Calculated properties

O vacancy with added H and F near the interface of amorphous Al2O3 on bixbyite In2O3(001), 0.1 Å into the amorphous Al2O3 from interface 1
functional: HISS
remark: one site in one model; shallow levels aren't counted
stable charge across the gap of bixbyite In2O3: 2 e